Calculated properties

Formula & System & Theory & Remark & Intrinsic coercive field from max. dE/dP along the path, forward switching [MV/cm] & Backward intrinsic coercive field (maximum-slope estimate from the switching path) [MV/cm] \\
\hline
polar o-Hf$_{0.5}$Zr$_{0.5}$O$_2$ co-doped on the cation sublattice with La (6.25%) and Ta (6.25%) & (001) thin film, in-plane biaxial strain +2%, one Hf$_{14}$Zr$_{14}$La$_2$Ta$_2$O$_{64}$ quasirandom supercell, homogeneous ferroelectric switching along the Pbcm path in which O²⁻ penetrates the cation planes & r²SCAN+rVV10 & this method missed its lab check; real films switch at far lower fields & 15.1 & 15.0 \\